Computed values

When monoclinic Co₅Pd₃ (space group C2/m) is calculated with vdW-DF-cx, the net magnetization is 1.21 μB per atom.
When MnBiTe3 (space group C2/m) is calculated with rev-vdW-DF2, the net magnetization is 0.00 μB per atom.